First-principles data

Calculations on a neutral Ir antisite on the Nb site (Ir_{Nb}) in Ta2NbIr (space group No. 225) (32-atom host supercell) with DFT (r2SCAN) yield a density of states within about 0.4 eV of the Fermi level of 0.609 states/eV per atom.